Simulation summary

CCSD(T)//ωB97X-D3(BJ) gives the splitting of a free BiF₄ molecule into neutral BiF₃ and F fragments (remark: not checked against measurements) a dissociation energy at 0 K of 0.85 eV.